We ran transition-state theory on ωB97M-V//r2SCAN+rVV10 on the reaction [C5H7O2]* + HfCl4 → Cl* + [C5H7O2]HfCl3* at a full inhibitor layer of acetylacetone (enol) (bound by Hacac + OH* → C5H7O2* + H2O; 3.3 per nm²) on non-crystalline HfO₂ with 6.7 surface OH groups per square nanometer (supercell area 1.19 nm², p_gas = 10 Pa) (remark: not checked against measurements; from a constrained structure, not a true saddle; in the adsorbed product the ligand only bridges to the surface; one patch of a glass that a learned potential made; the top may be a constrained point on the way into the layer; with estimated vibrations) and found that its common logarithm of the rate coefficient for the reverse process (per second) at 250 °C is 0.7.

We ran r2SCAN+rVV10 on the reaction Hf(NMe2)4 → C8H23HfN4* + H* (by C-H scission; Hf(NMe2)4 = tetrakis(dimethylamido)hafnium) at a full inhibitor layer of isopropanol (bound by iPrOH → C3H7O* + ½ H2; 4.0 per nm²) on bare W(110) (1.48 nm² cell) and found that its r‡(C–H) for the reacting atoms is 1.59 Å, its r‡(H–W) for the reacting atoms is 1.89 Å and its r‡(C–W) for the reacting atoms is 2.38 Å.